{"compound": "NaAlSTe", "space_group": "Pmm2", "system": "Sb substituting for Te, 1 in 8", "method": "DFT-PBE", "total magnetic moment per cell [μ_B]": 0.926, "highest spin magnetic moment among all atomic sites [μ_B]": 0.622}
{"compound": "trigonal Al4TeSeS2", "space_group": "P3m1", "system": "silicon at the aluminum position (site 3 of 4), 1 in 16", "method": "PBE+rVV10L", "remark": "doubtful", "total magnetic moment per cell [μ_B]": 0.001, "highest spin magnetic moment among all atomic sites [μ_B]": 0.000}